{"compound": "monoclinic cerium disilicate", "method": "r2SCAN+U and HSE06", "ion-clamped dielectric constant": 3.13, "ionic dielectric constant": 9.86, "index of refraction": 1.77, "birefringence δ": 0.010, "below-gap reflectance": 0.077, "electronic polarisability [Å³ per formula unit]": 15.4, "experiment": "Ce2Si2O7 (phase not stated): refractive index = 1.77 (at 589 nm)"}
{"compound": "Bi2O2Te (bismuth oxytelluride)", "space_group": "No. 139", "method": "HSE06", "ion-clamped dielectric constant": 12.6, "index of refraction": 3.54, "birefringence δ": 0.540, "below-gap reflectance": 0.314, "electronic polarisability [Å³ per formula unit]": 19.3}
{"compound": "Tl3BS3", "space_group": "No. 11", "method": "HSE06", "ion-clamped dielectric constant": 6.84, "index of refraction": 2.61, "birefringence δ": 0.286, "below-gap reflectance": 0.200, "electronic polarisability [Å³ per formula unit]": 28.7}
{"compound": "elpasolite cesium sodium yttrium fluoride", "space_group": "No. 225", "method": "r²SCAN", "ion-clamped dielectric constant": 2.23, "ionic dielectric constant": 5.45, "index of refraction": 1.49, "birefringence δ": 0.000, "below-gap reflectance": 0.039, "electronic polarisability [Å³ per formula unit]": 12.8}